Calculated properties

the reaction Ru(dmbd)(CO)3(g) + 17 O3(g) → Ru(s) + 6 CO2(g) + 3 CO(g) + 17 O2(g) + 5 H2O(g), dmbd: 2,3-dimethylbutadiene by rev-vdW-DF2 (remark: this method missed its lab check, putting depositions too far uphill) => reaction energy without zero-point or thermal corrections -54.59 eV, reaction free energy ΔG(T = 200 °C, p_i = 1 bar for each gas) -63.42 eV, reaction free energy ΔG(T = 300 °C, p_i = 1 bar for each gas) -65.28 eV, reaction free energy ΔG(T = 400 °C, p_i = 1 bar for each gas) -67.10 eV
reaction MoOCl4(g) + Si2H6(g) → Mo(s) + 2 SiCl2(g) + 3 H2(g) + 1/2 O2(g) by optB88-vdW//rev-vdW-DF2 (remark: this method missed its lab check, putting depositions too far uphill) => reaction energy without zero-point or thermal corrections 2.91 eV, reaction free energy ΔG(T = 200 °C, p_i = 1 bar for each gas) 0.51 eV, reaction free energy ΔG(T = 300 °C, p_i = 1 bar for each gas) 0.06 eV, reaction free energy ΔG(T = 400 °C, p_i = 1 bar for each gas) -0.40 eV
reaction Rh(CH2CHCHCH2)Cp(g) + 19/2 O2(g) → Rh(s) + 9 CO2(g) + 9/2 H2(g) + H2O(g) by rev-vdW-DF2 (remark: this method missed its lab check, putting depositions too far uphill) => reaction energy without zero-point or thermal corrections -39.13 eV, reaction free energy ΔG(T = 200 °C, p_i = 1 bar for each gas) -41.65 eV, reaction free energy ΔG(T = 300 °C, p_i = 1 bar for each gas) -42.07 eV, reaction free energy ΔG(T = 400 °C, p_i = 1 bar for each gas) -42.51 eV